Calculated properties

Ca$_{2}$CuN$_{2}$ in I4/mmm was studied in DFT (r2SCAN), where its formation energy equals -0.70 eV/atom.